Relaxed structures from a DFT study of these cases:
- diethylzinc adsorbed on a full inhibitor layer of butanethiol (bound by BuSH + OH* → C4H9S* + H2O; 3.3 per nm²) on amorphous HfO2 with 6.7 OH per nm²
- the reaction O-H* + ZnEt2 → O-ZnEt* + C2H6 (ZnEt2 = diethylzinc) at a full inhibitor layer of butanethiol (bound by BuSH + OH* → C4H9S* + H2O; 3.3 per nm²) on amorphous HfO2 with 6.7 OH per nm²
- the reaction [C4H9S]* + ZnEt2 → Et* + [C4H9S]ZnEt (ZnEt2 = diethylzinc) at a full inhibitor layer of butanethiol (bound by BuSH + OH* → C4H9S* + H2O; 3.3 per nm²) on amorphous HfO2 with 6.7 OH per nm²
- diethylzinc adsorbed on a full inhibitor layer of butanethiol (bound by BuSH + OH* → C4H9S* + H2O; 3.3 per nm²), less one molecule per cell, on amorphous HfO2 with 6.7 OH per nm²
- the reaction O-H* + ZnEt2 → O-ZnEt* + C2H6 (ZnEt2 = diethylzinc) at a full inhibitor layer of butanethiol (bound by BuSH + OH* → C4H9S* + H2O; 3.3 per nm²), less one molecule per cell, on amorphous HfO2 with 6.7 OH per nm²
- the reaction [C4H9S]* + ZnEt2 → Et* + [C4H9S]ZnEt (ZnEt2 = diethylzinc) at a full inhibitor layer of butanethiol (bound by BuSH + OH* → C4H9S* + H2O; 3.3 per nm²), less one molecule per cell, on amorphous HfO2 with 6.7 OH per nm²

They can include metastable forms and reference structures, such as a clean host or a free molecule. Learned potentials proposed many of the starting structures, and made any amorphous part.

A slab (C16H48Hf28O60S3Zn), relaxed in r2SCAN+rVV10 with the first 49 atoms held:
156
Lattice="11.0452 0 0 -0.3012 10.8186 0 0 0 30" pbc="T T F"
H 3.936 6.808 6
O 4.147 7.473 6.655
H 0.503 1.544 7.021
H 2.618 3.776 7.005
O 1.034 0.885 7.479
O 1.971 3.436 7.627
H 6.892 8.544 7.691
O 1.544 9.102 7.87
O 9.528 8.735 8.066
Hf 3.057 7.979 8.209
H 4.377 10.627 8.22
O 2.018 6.307 8.3
O 4.565 9.685 8.312
O 6.901 8.257 8.61
Hf -0.088 9.996 8.559
O 10.165 4.413 8.75
Hf 2.333 1.742 8.914
O 4.261 1.958 8.916
Hf 1.026 4.792 8.981
H 6.879 6.044 8.958
O 9.872 0.572 9.287
O 6.962 5.309 9.578
O 7.571 2.533 9.751
Hf 8.725 8.243 9.782
O 1.72 0.124 9.932
Hf 5.617 9.168 10.042
O 1.548 3.061 10.13
Hf 8.717 4.309 10.109
O 3.958 7.954 10.117
Hf 5.618 2.347 10.356
O 9.403 6.454 10.389
O 10.53 9.066 10.431
O 5.564 0.263 10.567
Hf 8.797 1.012 10.78
O 7.66 9.826 10.836
O 0.983 5.385 10.872
O 5.046 4.194 10.951
O 6.887 7.56 10.973
O 9.74 2.813 11.216
Hf 6.206 5.764 11.69
O 1.466 8.172 11.661
Hf 0.733 10.249 11.7
Hf -0.152 6.857 11.828
Hf 0.517 3.438 11.92
O 7.726 4.499 11.956
O 4.279 2.079 12.061
O 6.846 1.814 12.203
Hf 3.387 7.977 12.179
O 5.192 9.052 12.168
O 9.964 0.189 12.263
O 1.004 1.5 12.361
O 4.178 6.151 12.359
O 10.281 5.03 12.611
O 2.8 10.187 12.588
Hf 5.133 0.317 12.681
Hf 7.377 8.715 12.736
Hf 4.025 3.961 12.807
O 9.398 8.12 12.796
O 2.039 4.127 13.184
O 6.823 6.869 13.399
O 6.66 10.447 13.539
Hf 7.381 3.183 13.599
O 5.776 4.393 13.618
O 0.424 9.898 13.709
O 0.401 6.843 13.904
Hf 10.774 1.071 13.993
O 8.84 1.798 14.288
O -0.027 3.141 14.267
O 3.044 8.071 14.263
O 3.789 2.76 14.535
O 4.422 0.145 14.643
Hf 10.285 5.125 14.593
Hf 10.132 8.611 14.739
Hf 2.223 10.085 14.742
O 8.283 4.744 14.812
O 7.898 8.705 14.915
O 6.458 1.922 15.036
O 1.573 1.162 15.063
Hf 1.932 3.311 15.141
Hf 7.88 0.253 15.156
H 4.896 7.542 15.182
Hf 7.505 6.658 15.27
O 3.307 5.219 15.39
Hf 1.892 6.826 15.403
O 9.578 10.534 15.351
O 9.521 6.832 15.602
O 5.477 7.09 15.821
O 0.915 8.596 15.813
O 0.83 5.025 15.856
Hf 4.633 1.693 15.998
O 5.336 3.582 16.825
H 6.299 3.554 16.795
O 2.868 2.692 16.942
Hf 4.529 5.518 16.889
H 8.082 3.849 17.093
O 3.026 7.114 17.15
S 3.102 10.417 17.228
S 6.774 0.483 17.417
H 3.141 8.036 17.446
H 1.252 0.598 17.517
H 5.668 9.048 17.642
H 10.277 2.897 17.698
H 2.993 3.264 17.718
S 7.053 5.933 17.741
C 7.988 4.383 18.046
H 9.914 5.344 17.956
H 0.783 8.921 18.099
C 1.921 0.072 18.201
H 7.33 9.215 18.231
C 6.335 9.668 18.244
C 9.378 4.636 18.599
O 3.61 4.957 18.603
H 10.018 10.576 18.603
C 10.169 3.334 18.701
H 7.4 3.774 18.734
H 1.065 4.268 18.705
C 0.922 9.706 18.847
H 2.941 5.601 18.871
H 2.264 0.788 18.951
H 9.646 8.169 19.179
H 5.258 2.591 19.256
H 9.603 2.604 19.29
C 0.496 3.56 19.312
H 1.07 2.633 19.372
C 10.602 10.105 19.404
H 9.301 5.104 19.586
H 1.546 9.288 19.645
H 4.852 10.31 19.647
H 4.994 7.81 19.719
C 5.818 9.795 19.663
C 9.834 8.912 19.961
H 1.449 6.246 20.102
H 11.026 0.049 20.182
H 6.497 10.423 20.249
C 5.075 2.617 20.337
H 0.414 3.973 20.32
H 6.631 7.912 20.324
C 5.666 8.431 20.326
H 2.932 7.168 20.36
H 8.87 9.214 20.374
H 4.566 1.673 20.57
Zn 3.883 4.111 20.719
H 7.105 1.873 20.754
H 10.398 8.416 20.755
C 2.162 6.578 20.868
H 6.933 3.613 20.956
C 6.414 2.658 21.087
H 1.611 7.278 21.505
C 2.756 5.409 21.658
C 5.129 8.536 21.746
H 4.142 9.007 21.758
H 1.946 4.852 22.146
H 6.273 2.53 22.164
H 5.033 7.553 22.208
H 5.792 9.14 22.369
H 3.354 5.808 22.486

A slab (C12H38Hf28O60S3), relaxed in r2SCAN+rVV10 with the first 49 atoms held:
141
Lattice="11.0452 0 0 -0.3012 10.8186 0 0 0 30" pbc="T T F"
H 3.936 6.808 6
O 4.147 7.473 6.655
H 0.503 1.544 7.021
H 2.618 3.776 7.005
O 1.034 0.885 7.479
O 1.971 3.436 7.627
H 6.892 8.544 7.691
O 1.544 9.102 7.87
O 9.528 8.735 8.066
Hf 3.057 7.979 8.209
H 4.377 10.627 8.22
O 2.018 6.307 8.3
O 4.565 9.685 8.312
O 6.901 8.257 8.61
Hf -0.088 9.996 8.559
O 10.165 4.413 8.75
Hf 2.333 1.742 8.914
O 4.261 1.958 8.916
Hf 1.026 4.792 8.981
H 6.879 6.044 8.958
O 9.872 0.572 9.287
O 6.962 5.309 9.578
O 7.571 2.533 9.751
Hf 8.725 8.243 9.782
O 1.72 0.124 9.932
Hf 5.617 9.168 10.042
O 1.548 3.061 10.13
Hf 8.717 4.309 10.109
O 3.958 7.954 10.117
Hf 5.618 2.347 10.356
O 9.403 6.454 10.389
O 10.53 9.066 10.431
O 5.564 0.263 10.567
Hf 8.797 1.012 10.78
O 7.66 9.826 10.836
O 0.983 5.385 10.872
O 5.046 4.194 10.951
O 6.887 7.56 10.973
O 9.74 2.813 11.216
Hf 6.206 5.764 11.69
O 1.466 8.172 11.661
Hf 0.733 10.249 11.7
Hf -0.152 6.857 11.828
Hf 0.517 3.438 11.92
O 7.726 4.499 11.956
O 4.279 2.079 12.061
O 6.846 1.814 12.203
Hf 3.387 7.977 12.179
O 5.192 9.052 12.168
O 9.971 0.19 12.259
O 1.007 1.5 12.359
O 4.179 6.152 12.359
O 10.277 5.032 12.609
O 2.804 10.187 12.589
Hf 5.132 0.317 12.682
Hf 7.377 8.714 12.736
Hf 4.025 3.963 12.802
O 9.397 8.119 12.793
O 2.039 4.129 13.182
O 6.826 6.866 13.397
O 6.662 10.448 13.536
Hf 7.382 3.183 13.596
O 5.777 4.392 13.613
O 0.429 9.896 13.711
O 0.394 6.846 13.907
Hf 10.78 1.072 13.994
O 8.841 1.793 14.28
O -0.027 3.142 14.26
O 3.033 8.07 14.264
O 3.796 2.772 14.531
O 4.422 0.161 14.643
Hf 10.274 5.125 14.591
Hf 10.132 8.606 14.738
Hf 2.229 10.091 14.739
O 8.272 4.734 14.836
O 7.892 8.703 14.913
O 6.461 1.922 15.033
O 1.577 1.166 15.062
Hf 1.936 3.319 15.139
H 4.874 7.502 15.148
Hf 7.882 0.252 15.151
Hf 7.489 6.658 15.274
O 9.576 10.531 15.347
O 3.294 5.217 15.397
Hf 1.887 6.828 15.413
O 9.509 6.829 15.596
O 5.455 7.07 15.8
O 0.905 8.595 15.83
O 0.82 5.024 15.851
Hf 4.635 1.715 15.996
H 6.347 3.595 16.678
O 5.392 3.598 16.812
O 2.888 2.706 16.941
Hf 4.505 5.51 16.915
O 3.017 7.114 17.166
S 3.088 10.413 17.221
S 6.763 0.505 17.411
H 3.148 8.049 17.418
H 8.444 4.18 17.51
H 0.734 10.247 17.552
H 3.034 3.318 17.694
S 6.993 6.084 17.779
H 10.548 5.548 17.896
H 5.548 9.169 17.914
H 1.66 1.008 18.063
H 7.302 9.198 18.141
C 1.524 10.75 18.113
C 6.375 9.743 18.334
C 7.988 4.663 18.382
O 3.585 4.821 18.545
H 9.669 6.942 18.48
H 7.288 3.959 18.835
C 10.13 6.002 18.8
H 2.921 5.34 19.006
H 4.655 7.671 19.337
C 9.06 5.083 19.378
H 0.956 6.953 19.351
C 1.552 10.244 19.545
H 1.897 9.204 19.56
H 10.531 9.674 19.632
H 9.534 4.164 19.745
C 0.208 6.286 19.788
C 6.197 9.984 19.824
H 5.296 10.587 19.985
H 2.579 0.002 20.131
H 0.08 0.518 20.102
H 0.709 5.359 20.087
H 8.585 5.557 20.244
C 0.173 10.318 20.194
H 7.043 10.577 20.185
C 4.792 7.928 20.39
H 6.945 8.033 20.353
C 6.099 8.678 20.616
H -0.171 6.759 20.698
H 3.938 8.537 20.694
H 4.765 6.993 20.954
H 6.201 8.907 21.682
C 0.194 9.9 21.658
H 0.615 8.897 21.769
H 10.236 9.891 22.088
H 0.806 10.582 22.252

A slab (C16H48Hf28O60S3Zn), relaxed in r2SCAN+rVV10 with the first 49 atoms held:
156
Lattice="11.0452 0 0 -0.3012 10.8186 0 0 0 30" pbc="T T F"
H 3.936 6.808 6
O 4.147 7.473 6.655
H 0.503 1.544 7.021
H 2.618 3.776 7.005
O 1.034 0.885 7.479
O 1.971 3.436 7.627
H 6.892 8.544 7.691
O 1.544 9.102 7.87
O 9.528 8.735 8.066
Hf 3.057 7.979 8.209
H 4.377 10.627 8.22
O 2.018 6.307 8.3
O 4.565 9.685 8.312
O 6.901 8.257 8.61
Hf -0.088 9.996 8.559
O 10.165 4.413 8.75
Hf 2.333 1.742 8.914
O 4.261 1.958 8.916
Hf 1.026 4.792 8.981
H 6.879 6.044 8.958
O 9.872 0.572 9.287
O 6.962 5.309 9.578
O 7.571 2.533 9.751
Hf 8.725 8.243 9.782
O 1.72 0.124 9.932
Hf 5.617 9.168 10.042
O 1.548 3.061 10.13
Hf 8.717 4.309 10.109
O 3.958 7.954 10.117
Hf 5.618 2.347 10.356
O 9.403 6.454 10.389
O 10.53 9.066 10.431
O 5.564 0.263 10.567
Hf 8.797 1.012 10.78
O 7.66 9.826 10.836
O 0.983 5.385 10.872
O 5.046 4.194 10.951
O 6.887 7.56 10.973
O 9.74 2.813 11.216
Hf 6.206 5.764 11.69
O 1.466 8.172 11.661
Hf 0.733 10.249 11.7
Hf -0.152 6.857 11.828
Hf 0.517 3.438 11.92
O 7.726 4.499 11.956
O 4.279 2.079 12.061
O 6.846 1.814 12.203
Hf 3.387 7.977 12.179
O 5.192 9.052 12.168
O 9.967 0.187 12.261
O 1.003 1.497 12.359
O 4.181 6.154 12.357
O 10.279 5.03 12.616
O 2.803 10.187 12.592
Hf 5.131 0.32 12.683
Hf 7.378 8.716 12.735
Hf 4.018 3.968 12.798
O 9.398 8.119 12.794
O 2.036 4.116 13.183
O 6.839 6.865 13.393
O 6.657 10.447 13.542
Hf 7.38 3.187 13.593
O 5.777 4.398 13.609
O 0.424 9.889 13.709
O 0.399 6.843 13.907
Hf 10.781 1.072 13.993
O 8.841 1.795 14.268
O -0.019 3.137 14.278
O 3.034 8.065 14.262
O 3.807 2.782 14.52
O 4.415 0.174 14.648
Hf 10.285 5.112 14.598
Hf 10.127 8.61 14.738
Hf 2.229 10.093 14.734
O 8.278 4.728 14.85
O 7.893 8.697 14.916
O 6.464 1.934 15.031
Hf 7.878 0.266 15.148
O 1.582 1.147 15.057
H 4.86 7.425 15.073
Hf 1.955 3.305 15.171
Hf 7.501 6.653 15.267
O 9.571 10.534 15.349
O 3.291 5.227 15.361
Hf 1.877 6.834 15.41
O 9.517 6.827 15.592
O 5.44 7.022 15.745
O 0.904 8.598 15.835
O 0.83 5.033 15.864
Hf 4.625 1.738 15.997
H 6.39 3.598 16.709
H 9.637 2.396 16.841
O 5.434 3.609 16.835
O 2.956 2.746 16.911
Hf 4.504 5.495 16.865
H 0.25 1.878 17.136
O 3.045 7.103 17.167
S 3.161 10.35 17.199
H 3.244 8.045 17.344
S 6.78 0.549 17.415
C 10.436 2.382 17.59
H 8.328 4.204 17.664
H 10.715 3.42 17.792
H 10.353 5.654 17.818
S 6.947 6.17 17.788
H 0.889 9.924 17.771
H 5.633 9.208 18.01
H 7.395 9.275 18.137
C 1.694 10.454 18.285
H 1.713 0.686 18.378
C 6.47 9.807 18.373
C 7.899 4.772 18.495
O 3.666 4.938 18.645
H 9.665 7.076 18.554
H 9.853 0.594 18.665
Zn 2.807 3.051 18.741
C 10.074 6.087 18.783
C 10.001 1.659 18.855
H 7.179 4.132 19.009
H 3.172 5.603 19.135
H 9.056 2.052 19.235
H 1.016 6.866 19.171
C 9.002 5.225 19.439
H 2.382 8.826 19.499
H 10.753 1.76 19.641
C 0.275 6.218 19.647
H 4.844 7.749 19.58
C 1.977 9.834 19.643
H 9.468 4.319 19.846
H 0.734 5.237 19.809
C 6.377 10.063 19.869
H -0.018 9.138 20.028
H 5.452 10.609 20.085
H 2.763 10.407 20.15
H 7.205 10.716 20.163
H 8.562 5.755 20.292
H 7.26 8.154 20.321
C 0.74 9.749 20.53
C 2.46 2.622 20.596
H 0.041 6.635 20.629
C 5.132 7.958 20.613
H 0.299 10.743 20.648
H 2.04 1.62 20.703
C 6.423 8.766 20.679
H 1.695 3.312 20.97
H 4.501 2.039 21.121
H 5.238 6.997 21.122
H 4.312 8.503 21.084
H 4.178 3.75 21.341
C 3.737 2.755 21.436
H 6.64 9.007 21.724
H 1.514 8.177 21.809
C 1.062 9.168 21.9
H 1.773 9.804 22.434
H 3.548 2.581 22.5
H 0.168 9.073 22.518

A slab (C14H42Hf28O60S3Zn), relaxed in r2SCAN+rVV10 with the first 49 atoms held:
148
Lattice="11.0452 0 0 -0.3012 10.8186 0 0 0 30" pbc="T T F"
H 3.936 6.808 6
O 4.147 7.473 6.655
H 0.503 1.544 7.021
H 2.618 3.776 7.005
O 1.034 0.885 7.479
O 1.971 3.436 7.627
H 6.892 8.544 7.691
O 1.544 9.102 7.87
O 9.528 8.735 8.066
Hf 3.057 7.979 8.209
H 4.377 10.627 8.22
O 2.018 6.307 8.3
O 4.565 9.685 8.312
O 6.901 8.257 8.61
Hf -0.088 9.996 8.559
O 10.165 4.413 8.75
Hf 2.333 1.742 8.914
O 4.261 1.958 8.916
Hf 1.026 4.792 8.981
H 6.879 6.044 8.958
O 9.872 0.572 9.287
O 6.962 5.309 9.578
O 7.571 2.533 9.751
Hf 8.725 8.243 9.782
O 1.72 0.124 9.932
Hf 5.617 9.168 10.042
O 1.548 3.061 10.13
Hf 8.717 4.309 10.109
O 3.958 7.954 10.117
Hf 5.618 2.347 10.356
O 9.403 6.454 10.389
O 10.53 9.066 10.431
O 5.564 0.263 10.567
Hf 8.797 1.012 10.78
O 7.66 9.826 10.836
O 0.983 5.385 10.872
O 5.046 4.194 10.951
O 6.887 7.56 10.973
O 9.74 2.813 11.216
Hf 6.206 5.764 11.69
O 1.466 8.172 11.661
Hf 0.733 10.249 11.7
Hf -0.152 6.857 11.828
Hf 0.517 3.438 11.92
O 7.726 4.499 11.956
O 4.279 2.079 12.061
O 6.846 1.814 12.203
Hf 3.387 7.977 12.179
O 5.192 9.052 12.168
O 9.961 0.186 12.264
O 0.997 1.497 12.356
O 4.179 6.155 12.357
O 10.279 5.028 12.613
O 2.8 10.189 12.59
Hf 5.125 0.319 12.683
Hf 7.377 8.716 12.736
Hf 4.016 3.969 12.798
O 9.396 8.118 12.795
O 2.035 4.118 13.182
O 6.834 6.866 13.399
O 6.655 10.447 13.546
Hf 7.374 3.183 13.599
O 5.775 4.398 13.612
O 0.422 9.891 13.709
O 0.398 6.843 13.901
Hf 10.773 1.073 13.991
O 8.833 1.792 14.281
O -0.027 3.135 14.286
O 3.043 8.074 14.263
O 3.807 2.775 14.512
Hf 10.288 5.111 14.593
O 4.411 0.154 14.653
Hf 10.126 8.61 14.736
Hf 2.223 10.083 14.739
O 8.282 4.731 14.838
O 7.896 8.698 14.917
O 1.575 1.151 15.042
O 6.456 1.928 15.042
H 4.885 7.482 15.13
Hf 7.87 0.26 15.157
Hf 1.959 3.299 15.172
Hf 7.508 6.648 15.269
O 3.317 5.241 15.356
Hf 1.882 6.828 15.393
O 9.57 10.535 15.355
O 9.521 6.827 15.595
O 0.843 5.03 15.847
O 5.463 7.058 15.791
O 0.908 8.593 15.821
Hf 4.605 1.718 15.994
H 6.35 3.571 16.786
O 2.934 2.75 16.903
O 5.388 3.593 16.862
Hf 4.508 5.514 16.871
H 1.033 0.364 17.227
O 3.015 7.092 17.161
S 3.012 10.435 17.268
S 6.728 0.51 17.421
H 3.122 8.015 17.458
H 8.241 4.015 17.599
S 6.992 6.077 17.787
H 10.52 4.937 17.861
H 5.564 9.14 17.886
C 1.699 0.049 18.032
H 9.887 6.523 18.209
H 0.648 8.864 18.231
C 7.863 4.599 18.446
H 7.262 9.284 18.364
C 6.288 9.78 18.392
H 9.811 10.479 18.494
H 1.876 0.917 18.671
Zn 3.23 2.944 18.745
O 3.689 4.941 18.652
C 10.198 5.586 18.682
C 0.76 9.759 18.849
H 7.106 4.006 18.961
H 3.115 5.546 19.127
H 1.128 6.372 19.076
H 4.727 7.53 19.268
C 9.008 4.95 19.385
C 10.437 10.217 19.356
C 0.335 5.837 19.607
H 9.51 8.273 19.631
H 1.401 9.496 19.698
C 5.873 10.084 19.822
H 4.926 10.632 19.802
H 10.862 0.322 19.934
H 9.327 4.018 19.869
H 0.744 4.896 19.989
H 8.64 5.606 20.182
H 3.622 8.506 20.241
C 9.727 9.175 20.209
C 4.559 7.942 20.264
H 6.615 10.755 20.266
H 5.702 2.267 20.395
H 3.43 1.125 20.493
C 3.522 2.216 20.515
H 0.048 6.445 20.468
H 8.78 9.556 20.596
H 6.652 8.252 20.656
C 5.722 8.831 20.684
H 4.438 7.097 20.945
C 4.9 2.631 21.042
H 4.997 3.719 21.091
H 10.341 8.882 21.064
H 2.736 2.575 21.188
H 5.582 9.144 21.724
H 5.093 2.24 22.047

A slab (C12H38Hf28O60S3), relaxed in r2SCAN+rVV10 with the first 49 atoms held:
141
Lattice="11.0452 0 0 -0.3012 10.8186 0 0 0 30" pbc="T T F"
H 3.936 6.808 6
O 4.147 7.473 6.655
H 0.503 1.544 7.021
H 2.618 3.776 7.005
O 1.034 0.885 7.479
O 1.971 3.436 7.627
H 6.892 8.544 7.691
O 1.544 9.102 7.87
O 9.528 8.735 8.066
Hf 3.057 7.979 8.209
H 4.377 10.627 8.22
O 2.018 6.307 8.3
O 4.565 9.685 8.312
O 6.901 8.257 8.61
Hf -0.088 9.996 8.559
O 10.165 4.413 8.75
Hf 2.333 1.742 8.914
O 4.261 1.958 8.916
Hf 1.026 4.792 8.981
H 6.879 6.044 8.958
O 9.872 0.572 9.287
O 6.962 5.309 9.578
O 7.571 2.533 9.751
Hf 8.725 8.243 9.782
O 1.72 0.124 9.932
Hf 5.617 9.168 10.042
O 1.548 3.061 10.13
Hf 8.717 4.309 10.109
O 3.958 7.954 10.117
Hf 5.618 2.347 10.356
O 9.403 6.454 10.389
O 10.53 9.066 10.431
O 5.564 0.263 10.567
Hf 8.797 1.012 10.78
O 7.66 9.826 10.836
O 0.983 5.385 10.872
O 5.046 4.194 10.951
O 6.887 7.56 10.973
O 9.74 2.813 11.216
Hf 6.206 5.764 11.69
O 1.466 8.172 11.661
Hf 0.733 10.249 11.7
Hf -0.152 6.857 11.828
Hf 0.517 3.438 11.92
O 7.726 4.499 11.956
O 4.279 2.079 12.061
O 6.846 1.814 12.203
Hf 3.387 7.977 12.179
O 5.192 9.052 12.168
O 9.967 0.189 12.261
O 1.005 1.5 12.359
O 4.179 6.151 12.358
O 10.28 5.031 12.613
O 2.802 10.186 12.589
Hf 5.132 0.316 12.681
Hf 7.377 8.716 12.735
Hf 4.024 3.962 12.803
O 9.398 8.117 12.798
O 2.04 4.126 13.185
O 6.823 6.871 13.395
O 6.662 10.449 13.539
Hf 7.385 3.184 13.594
O 5.777 4.387 13.614
O 0.424 9.897 13.71
O 0.396 6.845 13.909
Hf 10.778 1.072 13.994
O 8.841 1.796 14.284
O -0.027 3.142 14.266
O 3.039 8.066 14.264
O 3.794 2.765 14.531
O 4.424 0.152 14.642
Hf 10.278 5.126 14.597
Hf 10.132 8.607 14.741
Hf 2.225 10.085 14.738
O 8.273 4.741 14.83
O 7.896 8.704 14.914
O 6.466 1.921 15.04
O 1.575 1.165 15.059
Hf 1.935 3.316 15.143
H 4.872 7.48 15.14
Hf 7.879 0.256 15.155
Hf 7.495 6.663 15.27
O 3.296 5.208 15.398
Hf 1.892 6.823 15.412
O 9.576 10.534 15.353
O 9.516 6.832 15.609
O 5.456 7.055 15.794
O 0.914 8.597 15.819
O 0.822 5.025 15.857
Hf 4.634 1.707 15.992
H 6.353 3.579 16.671
O 5.4 3.584 16.818
O 2.889 2.697 16.941
Hf 4.516 5.494 16.909
O 3.029 7.103 17.165
S 3.092 10.429 17.21
H 1.168 0.452 17.449
S 6.766 0.465 17.426
H 8.213 4.004 17.391
H 3.166 8.032 17.427
H 3.03 3.301 17.698
S 7.023 6.079 17.765
H 5.561 9.092 17.813
H 7.324 9.109 17.939
H 0.956 8.794 18.129
C 1.877 0.022 18.158
C 8.133 4.699 18.235
C 6.412 9.632 18.234
H 9.121 5.148 18.367
O 3.608 4.815 18.549
H 10.002 10.245 18.525
C 0.986 9.618 18.845
H 2.148 0.801 18.873
H 8.759 2.17 19.039
H 2.943 5.332 19.007
H 9.912 7.826 19.112
H 6.693 3.548 19.333
C 10.612 9.861 19.352
C 7.688 3.977 19.493
H 1.631 9.305 19.674
C 6.321 9.704 19.749
H 5.247 0.529 19.939
C 8.669 2.872 19.875
C 9.987 8.583 19.899
H 4.179 9.78 19.86
H 9.664 3.303 20.034
H 6.415 8.674 20.119
H 7.182 10.256 20.14
H 10.614 10.643 20.121
H 7.594 4.697 20.312
H 8.982 8.754 20.289
C 5.034 10.313 20.288
H 10.592 8.165 20.707
H 7.222 1.702 20.971
C 8.219 2.122 21.121
H 8.897 1.301 21.362
C 4.972 10.263 21.809
H 8.173 2.786 21.987
H 5.005 9.231 22.166
H 4.055 10.718 22.188
H 5.816 10.792 22.257

A slab (C16H48Hf28O60S3Zn), relaxed in r2SCAN+rVV10 with the first 49 atoms held:
156
Lattice="11.0452 0 0 -0.3012 10.8186 0 0 0 30" pbc="T T F"
H 3.936 6.808 6
O 4.147 7.473 6.655
H 0.503 1.544 7.021
H 2.618 3.776 7.005
O 1.034 0.885 7.479
O 1.971 3.436 7.627
H 6.892 8.544 7.691
O 1.544 9.102 7.87
O 9.528 8.735 8.066
Hf 3.057 7.979 8.209
H 4.377 10.627 8.22
O 2.018 6.307 8.3
O 4.565 9.685 8.312
O 6.901 8.257 8.61
Hf -0.088 9.996 8.559
O 10.165 4.413 8.75
Hf 2.333 1.742 8.914
O 4.261 1.958 8.916
Hf 1.026 4.792 8.981
H 6.879 6.044 8.958
O 9.872 0.572 9.287
O 6.962 5.309 9.578
O 7.571 2.533 9.751
Hf 8.725 8.243 9.782
O 1.72 0.124 9.932
Hf 5.617 9.168 10.042
O 1.548 3.061 10.13
Hf 8.717 4.309 10.109
O 3.958 7.954 10.117
Hf 5.618 2.347 10.356
O 9.403 6.454 10.389
O 10.53 9.066 10.431
O 5.564 0.263 10.567
Hf 8.797 1.012 10.78
O 7.66 9.826 10.836
O 0.983 5.385 10.872
O 5.046 4.194 10.951
O 6.887 7.56 10.973
O 9.74 2.813 11.216
Hf 6.206 5.764 11.69
O 1.466 8.172 11.661
Hf 0.733 10.249 11.7
Hf -0.152 6.857 11.828
Hf 0.517 3.438 11.92
O 7.726 4.499 11.956
O 4.279 2.079 12.061
O 6.846 1.814 12.203
Hf 3.387 7.977 12.179
O 5.192 9.052 12.168
O 9.966 0.188 12.258
O 1.006 1.498 12.35
O 4.18 6.153 12.36
O 10.277 5.031 12.589
O 2.806 10.191 12.593
Hf 5.127 0.315 12.684
Hf 4.026 3.964 12.793
O 9.379 8.115 12.801
Hf 7.366 8.71 12.75
O 2.046 4.142 13.179
O 6.801 6.866 13.433
Hf 7.372 3.186 13.596
O 5.778 4.398 13.59
O 6.659 10.449 13.552
O 0.42 9.897 13.704
O 0.389 6.846 13.898
Hf 10.776 1.069 13.982
O -0.027 3.141 14.23
O 8.837 1.798 14.284
O 3.02 8.076 14.259
O 3.816 2.821 14.557
Hf 10.283 5.124 14.568
O 4.418 0.195 14.651
Hf 10.128 8.61 14.742
Hf 2.227 10.095 14.738
O 8.287 4.739 14.782
O 7.872 8.673 14.946
O 1.567 1.162 15.037
O 6.463 1.957 15.062
Hf 1.927 3.332 15.129
Hf 7.878 0.272 15.159
Hf 7.511 6.612 15.281
H 5.014 6.954 15.342
O 9.56 10.533 15.346
Hf 1.885 6.83 15.397
O 3.247 5.257 15.488
O 9.531 6.823 15.594
O 0.797 5.009 15.841
O 0.892 8.622 15.814
Hf 4.644 1.749 16.015
O 5.586 6.669 16.077
O 2.844 2.652 16.897
O 5.3 3.587 17.085
H 9.168 3.671 17.144
H 6.256 3.685 17.21
O 2.847 7.081 17.228
S 3.122 10.436 17.227
Hf 4.212 5.385 17.257
H 1.216 0.506 17.427
S 6.824 0.588 17.444
H 10.145 5.116 17.486
H 2.964 7.963 17.611
H 2.796 3.159 17.741
S 7.796 5.483 17.821
C 9.326 4.495 17.85
C 1.899 0.054 18.148
H 0.975 8.83 18.102
H 7.308 9.266 18.182
H 5.534 9.351 18.152
H 10.007 10.274 18.349
C 6.442 9.879 18.45
H 0.618 3.486 18.621
O 2.996 4.545 18.619
H 10.585 2.105 18.658
H 5.937 7.159 18.711
C 0.965 9.659 18.811
H 2.17 0.823 18.874
H 9.9 7.857 18.947
H 2.325 5.011 19.118
C 5.111 6.535 19.095
C 10.857 3.019 19.197
C 9.653 3.956 19.23
C 10.56 9.901 19.221
H 8.784 3.43 19.645
H 5.47 5.607 19.587
H 3.888 8.254 19.578
C 9.908 8.623 19.731
H 1.556 9.353 19.684
H 5.54 1.153 19.894
H 9.863 4.799 19.9
Zn 7.418 6.251 19.895
C 6.429 10.183 19.94
C 4.222 7.324 20.046
H 10.502 10.683 19.986
H 8.878 8.795 20.05
H 4.31 10.501 20.073
H 7.356 10.702 20.215
H 3.323 6.756 20.301
C 5.529 0.181 20.399
H 6.437 9.225 20.477
H 1.158 1.999 20.568
C 0.306 2.68 20.596
H 10.452 8.216 20.588
H 4.702 7.602 20.993
H 0.62 3.582 21.128
H 10.563 2.208 21.188
C 7.718 6.541 21.791
C 5.512 0.379 21.908
H 9.877 6.235 21.927
H 7.751 7.622 21.96
H 6.419 0.885 22.247
H 4.659 0.981 22.222
H 8.938 4.79 22.266
H 6.814 6.184 22.298
C 8.956 5.875 22.392
H 5.155 10.239 22.429
H 9.039 6.074 23.465
